{"compound": "cubic Mg₄Rh₃P", "space_group": "Im-3m, no. 229", "system": "element: Rh", "method": "r²SCAN, with a core hole", "mean EB(Rh 3d5/2) with the core hole included [eV]": 306.29, "span of 3d5/2 XPS binding energies over all rhodium sites [eV]": 0.00}
{"compound": "orthorhombic La₃Rh₂P", "space_group": "Cmmm, no. 65", "system": "element: Rh", "method": "r²SCAN, with a core hole", "mean EB(Rh 3d5/2) with the core hole included [eV]": 306.28, "span of 3d5/2 XPS binding energies over all rhodium sites [eV]": 0.00}